Q: What does HSEsol give for tetragonal Cu4MoTaTi6 (I4/mmm, #139)?
A: The volume is 15 Å^3/atom.